DFT results

Crystal & Case & Theory & Remark & Result \\
\hline
hydroxylated monoclinic HfO$_2$(001) surface with a bridging OH density of 7.6 nm⁻² & reaction O-H* + Ti(OiPr)4 → O-Ti(OiPr)3* + iPrOH (first ligand exchange), 1.06 nm² simulation cell & ωB97M-V//r2SCAN+rVV10 & r2SCAN+rVV10 missed its lab check on barriers; a lower path may exist; crowded by its periodic images & activation energy from the adsorbed state 0.46 eV; energy of the transition state above the separated reactants -2.21 eV; reverse reaction barrier relative to the adsorbed product state 0.71 eV \\
dissociation of gaseous IrF(CO)⁺ into Ir(CO) and F⁺ & - & ωB97M-V//ωB97X-D3(BJ) & not checked against measurements & dissociation energy D_0 12.06 eV \\